With r²SCAN+rVV10, we obtain for a neutral vacant lithium site (Va_Li) in rocksalt lithium fluoride (supercell of 32 atoms, under lithium-rich conditions) (remark: doubtful: it includes the strain energy of another functional's geometry) a defect formation energy of 7.43 eV.

Calculations on a neutral gallium antisite on the indium site (Ga_In) (site 2 of 2) in In3GaP2As2 (Amm2, no. 38) (32 atoms per supercell, pure elements as reference) with PET-OMat-S (machine-learned potential) yield a defect formation energy of -0.20 eV.

Calculations on a neutral vacant gallium site (Va_Ga) in wurtzite gallium mononitride (P63mc, no. 186) (supercell of 36 atoms, under gallium-rich conditions) with PBE+D3(BJ) (remark: doubtful: it includes the strain energy of another functional's geometry) yield a defect formation energy of 7.35 eV.

Calculations on a neutral lithium antisite on the titanium site (Li_Ti) (site 2 of 2) in LiTi3S6 (P-3m1, no. 164) (30 atoms per supercell, pure elements as reference) with AM05 (remark: doubtful: it includes the strain energy of another functional's geometry) yield a defect formation energy of 2.86 eV.